DFT results

DFT (r2SCAN) predicts that Nb2C (P-3m1) (+0.5% equibiaxial strain in (0001)) (remark: without LO-TO splitting) has a highest optical phonon frequency at Γ of 607 cm^-1.

DFT (PBEsol) predicts that ordered VSe0.5S0.5 (P-6m2) has an a-axis lattice constant of 3.194 Å, a cell parameter along the c axis of 6.277 Å, a density of 6.375 g cm⁻³ and a ⟨dNN⟩ of 2.387 Å.

hybrid DFT (HSE06) predicts that YSc2N3 (P-3m1) (-1.6% uniaxial strain along [1-100]) (remark: doubtful: the step to a band edge, which was taken from another method's bands, may not hold here) has a calculated energy band gap of 0.85 eV.

rev-vdW-DF2 predicts that BN (P-6m2) (uniaxial strain ∥ [11-20]: +1.5%) has an energy difference ΔE with respect to the unstrained lattice of 5.024 meV per atom and a σ (uniaxial, tension positive) of 12.25 GPa.

DFT (PBEsol) predicts that PbSi7C4Ge4 (P3m1) has a ΔHf of 0.43 eV atom⁻¹.

DFT (PBE) gives ScInBN3 (P-3m1) (remark: doubtful) an average high-frequency dielectric constant of 11.80 and a static refractive index n(0) averaged over directions of 3.436.

DFT (PBEsol) gives CuMn2AsSe4 (Cm) (+2% biaxial strain in the (001) plane) a maximum distance from Mn to its first-shell neighbors of 2.539 Å and a perpendicular strain ε⊥ along the (001) normal of -2.357 %.

PBE+D3(BJ) predicts that TlHg3O2 (Pmma) has an average DOS within approximately ±0.4 eV of the Fermi level of 0.233 states/eV per atom.